First-principles data

Formula; System; Theory; Remark; Height of the middle anion above the metals' mean at s = 2.36 Å [Å]; Height of the middle anion above the metals' mean at s = 2.72 Å [Å]; Height of the middle anion above the metals' mean at s = 3.07 Å [Å]; Height of the middle anion above the metals' mean at s = 3.43 Å [Å]; Height of the middle anion above the metals' mean at s = 3.77 Å [Å]; Height of the middle anion above the metals' mean at s = 4.1 Å [Å]
single-layer α-In₂Se₃-structured Al₂S₂Se with atomic planes S/Al/S/Al/Se from the bottom up; the polar form is the one with its fourfold metal below, uniform polarization reversal at fixed lattice, starting with the fourfold metal below and sixfold above, s is the path length over all atoms; r2SCAN+rVV10; not checked against measurements; -0.02; -0.11; -0.19; -0.25; -0.29; -0.32